With rev-vdW-DF2, we obtain for the dissociation of adsorbed N2H4 into adsorbed NH2NH and H on F-precovered Ir(211) (12.8 F atoms per nm²) (1.09 nm² cell) (remark: this method missed its lab check on clean surfaces' barriers) an Ea,rev (from separately adsorbed products) of 0.75 eV and a ΔETS relative to the clean surface (gas-phase reference for both) of -0.49 eV.
Calculations on the reaction SiF* → F* + Si* on Si-terminated tetragonal WSi2(112) precovered with 4.8 Cl per nm² (1.24 nm² cell) with optB88-vdW//rev-vdW-DF2 (remark: the same calculation in rev-vdW-DF2 missed its lab check on clean surfaces' barriers; the surface itself rearranges; the layer rearranges into a higher form than its reference, and a lower one may exist) yield an Ea,rev (from separately adsorbed products) of 1.34 eV.